First-principles data

- Ti2TaMo6 (space group C2/m, monoclinic), (010) surface, film 6.6 angstroms in thickness: rMS-RPBEl electronic DOS in a window of about ±0.2 eV centered on the Fermi energy 1.131 states/eV per atom
- NbW3Se6Te2 (space group Pm, monoclinic), neutral Li in an interstitial position, 24-atom simulation cell, with respect to the elemental phases: SevenNet-0 (machine-learned potential) (remark: doubtful: it includes the strain energy of another functional's geometry) formation enthalpy -0.72 eV
- Pd3In7 (space group Im-3m, cubic), As replacing Pd, 1/12 substitution: MACE-MPA-0 (machine-learned potential) substitution energy 1.56 eV
- LaTaO4 (space group I41/a, tetragonal), (101) surface, film 9.7 angstroms in thickness: DFT-r2SCAN ionization potential (IP) 5.49 eV
- La5PdCu2 (space group Fmmm, orthorhombic): r²SCAN+SOC electronic DOS in a window of about ±0.4 eV centered on the Fermi energy 1.161 states/eV per atom
- V3Al (space group P4/mmm, tetragonal): DFT-r2SCAN electronic DOS in a window of about ±0.4 eV centered on the Fermi energy 0.800 states/eV per atom
- TaMn2Si (space group Fm-3m, cubic), (110) surface, film 8.2 angstroms in thickness: HISS magnetic moment 0.75 μB/atom
- PtNi3Al4 (space group I4/mmm, tetragonal), (100) surface, film 6.2 angstroms in thickness: DFT-r2SCAN workfunction 4.85 eV